Calculated properties

| Crystal | Space group | System | Method | Remark | Result |
|---|---|---|---|---|---|
| tetragonal MgCu₂GeSe₄ | I-4 | - | PET-OMAD-S (machine-learned potential) | - | bulk elastic modulus 62 GPa |
| Mn3Pt7 | C2/m | spins ferromagnetic | r²SCAN | - | unit-cell parameter a 14.21 Å; lattice parameter b 3.928 Å; length of lattice vector c 5.509 Å; calculated density 16.91 g/cm3; mean nearest-neighbour (NN) spacing 2.729 Å; β angle of the conventional unit cell 102.2 deg |
| tetragonal Ca₅Au₄Mg | P4/mmm | - | r²SCAN | - | E_f -0.68 eV per atom |
| tetragonal Na₃WO₄ | I-42m | - | GGA-PBEsol | doubtful: a missing or small moment may come from starting with too little spin, or none | electronic density of states near the Fermi level (within about 0.2 eV) 0.422 states/eV per atom |
| monoclinic Mg₂LuSbO₆ | C2/m | - | AM05 | doubtful: it includes the strain energy of another functional's geometry | E_f -2.41 eV per atom |
| triclinic C₄H₆Cl₁₀Ge₄ | P-1 | - | optB88-vdW | doubtful: it includes the strain energy of another functional's geometry | E_f -0.59 eV per atom |
| rhombohedral AsSbSeTe₂ | R3m | - | r²SCAN+D3(BJ) | - | E_f -0.08 eV per atom |
| orthorhombic Cu₂HgGeSe₃Te | Amm2 | - | GGA-PBEsol | - | relative energy vs. Cm ordering 6.631 meV per atom |
| monoclinic Ca₂LaAgS₄ | P2/m | - | GGA-PBEsol | - | unit-cell parameter a 6.753 Å; lattice parameter b 4.062 Å; length of lattice vector c 7.015 Å; calculated density 4.173 g/cm3; mean nearest-neighbour (NN) spacing 2.802 Å; β angle of the conventional unit cell 109.8 deg |
| monoclinic CdIn₂SnAs₃P | Cm | Cm-ordered, unlike-pair fraction 50% | r²SCAN | - | E_f -0.27 eV per atom |
| In4SnS4 | Pa-3 | - | HSEsol | - | calculated lowest direct band-gap energy E_dir 1.980 eV; harmonic mean of the directional hole effective masses 0.541 m0 |
| monoclinic MnZnCd₂In₃ | C2/m | - | GGA-PBEsol | - | spin polarization around the Fermi energy -8.03 %; highest spin moment of any atom 3.546 μB |